{"compound": "CdZrN₂", "space_group": "I4₁/amd", "method": "DFT (PBEsol)", "me* [m₀]": 0.22}
{"compound": "Sn2SeTe", "space_group": "Cm", "system": "-0.5% uniaxial strain along [100]", "method": "MS0", "calculated energy band gap [eV]": 0.33}